When N_O in theta-aluminium oxide (charge +2, spin 1/2, on the O site with 3 Al at a mean 1.83 Å, about C1 symmetry, nucleus: Al with 3 O at 1.72 to 1.75 Å and 1 N at 1.91 Å, 1.91 Å from the atom with the most spin) is calculated with DD-PBE0 on HSE06 geometries, the quadrupole coupling eQVzz/h of ²⁷Al is 9.40 MHz and the net spin on the atom (in its Voronoi cell) is 0.002 electrons.

When N_Al in wurtzite aluminum nitride in P63mc, no. 186 (charge -3, spin 1/2, about C1 symmetry, nucleus: Al with 4 N at 1.83 to 1.90 Å, 3.64 Å from the atom with the most spin) is calculated with HSE06 hybrid DFT, the quadrupole coupling eQVzz/h of ²⁷Al is -3.92 MHz, the field-gradient asymmetry η is 0.30, the net spin on the atom (in its Voronoi cell) is 0.002 electrons, the net s spin on the atom (in its PAW sphere) is 0.001 electrons and the net p spin on the atom (in its PAW sphere) is 0.001 electrons.